Computed values

- monoclinic In3GaAsSb3 [Cm], ε_[100] = -0.75%, uniaxial: DFT (PBEsol) mean atomic volume 31 A^3/atom